## Ta4Pt (I4/m), Pd-for-Pt substitution, 1 in 5
r²SCAN+rVV10 results
substitution energy: 1.01 eV

## Ag3Cu3P2S8 (P1), Hg-for-Cu substitution (site 2 of 3), 1 in 6
PET-OMat-S (machine-learned potential) results
substitution energy: 1.03 eV

## Co2AgAl (P-6m2), Zn-for-Ag substitution, 1 in 9
PET-OMat-S (machine-learned potential) results
substitution energy: -0.87 eV

## La2PtSe (R-3m), Cl-for-Se substitution, 1 in 7
OFR2 results
remark: doubtful: it includes the strain energy of another functional's geometry
substitution energy: 0.23 eV

## Mg3NbIr4 (P4/mmm), Sn-for-Mg substitution (site 3 of 3), 1 in 12
DFT (r2SCAN) results
substitution energy: 0.07 eV

## LiPbBr3 (P21/m), Na substituting for Li, 1 in 6
r²SCAN+SOC results
remark: doubtful: it includes the strain energy of another functional's geometry
substitution energy: 0.07 eV

## Ti5Mo3N4 (Pmm2), W substituting for Mo (site 1 of 3), 1 in 6
PET-MAD-S 1.6 (machine-learned potential) results
substitution energy: 0.37 eV

## Cs2TaBr2I4 (C2/m), Rb-for-Cs substitution, 1 in 8
DFT (PBEsol) results
substitution energy: 0.25 eV

## SnS (P21/m), P substituting for S, 1 in 16
DFT (r2SCAN) results
remark: doubtful: it includes the strain energy of another functional's geometry
substitution energy: 1.62 eV

## YIn2SnSe4 (P2/m), Bi-for-Sn substitution, 1 in 4
hybrid DFT (HSE06) results
remark: doubtful: it includes the strain energy of another functional's geometry
substitution energy: -0.25 eV

## Ba2CoZnN (P4/mmm), Ir-for-Co substitution, 1 in 6
DFT (LDA) results
remark: doubtful: it includes the strain energy of another functional's geometry
substitution energy: -0.40 eV

## InGa5P4As2 (C222), Se substituting for As, 1 in 4
DFT (PBEsol) results
remark: doubtful
substitution energy: 0.39 eV

## coesite (silicon dioxide), Bi-for-Si substitution (site 2 of 2), 1 in 8
vdW-DF2 results
remark: doubtful: it includes the strain energy of another functional's geometry
substitution energy: 7.27 eV

## Ta2W2S7Te (P3m1), Nb-for-W substitution (next to 3 S and 3 Te), 1 in 8
SOGGA11 results
remark: doubtful: it includes the strain energy of another functional's geometry
substitution energy: -0.93 eV

## Y2TeSe (P4mm), Br-for-Te substitution, 1 in 8
DFT (PBEsol) results
substitution energy: 0.29 eV

## Ir3NiSi2 (P-4m2), Ge-for-Si substitution, 1 in 8
DFT (PBEsol) results
substitution energy: 1.32 eV

## HfZrSeTe3 (Cm), I-for-Te substitution (site 2 of 3), 1 in 18
PET-OMAD-S (machine-learned potential) results
remark: doubtful: it includes the strain energy of another functional's geometry
substitution energy: -0.39 eV

## RbBr4 (P1), Ba-for-Rb substitution (9-fold site), 1 in 6
DFT (r2SCAN) results
substitution energy: -2.34 eV

## hexagonal tungsten disilicide (P6222), Pd-for-Si substitution, 1 in 18
DFT (PBEsol) results
substitution energy: 0.34 eV

## tellurium trioxide (TeO3) (P6322), Nb-for-Te substitution, 1 in 12
hybrid DFT (HSE06) results
remark: doubtful: it includes the strain energy of another functional's geometry
substitution energy: -4.66 eV

## YPtAs (P63/mmc), La-for-Y substitution (site 1 of 2), 1 in 12
MS-B86bl results
remark: doubtful: it includes the strain energy of another functional's geometry
substitution energy: -0.19 eV

## tantalum(IV) sulfide (TaS2) (R-3m), Li-for-Ta substitution, 1 in 8
r²SCAN+rVV10 results
substitution energy: 1.26 eV

## CuHg2InS4 (Pmn21), Ni-for-Cu substitution, 1 in 4
DFT (PBEsol) results
substitution energy: 0.58 eV

## Hf3AlN (Cmcm), Mg-for-Hf substitution (15-fold site), 1 in 18
PET-OMat-S (machine-learned potential) results
substitution energy: 1.55 eV